Computed values

ωB97M-V//r2SCAN+rVV10 predicts that the etch step (*N)2(*NH)SiF + HF(g) + H2O(g) → (*N)2SiF2···*NH2 + H2O(g) (HF adding across the Si-N back bond (to *NH), with H2O as the proton's relay) on (0001) surface of β-Si₃N₄ with 6.0 NH₂ nm⁻² and 6.0 NH nm⁻² (simulation cell with a 1.50 nm² cross-section parallel to the surface) (remark: not checked against measurements) has a total co-adsorption energy of the two molecules in the initial state, negative for binding of -1.23 eV, a ΔEr from isolated reactants to desorbed products of 0.22 eV, a reaction energy from the separated reactants to the adsorbed products, before desorption of -0.35 eV and a product desorption energy of 0.57 eV.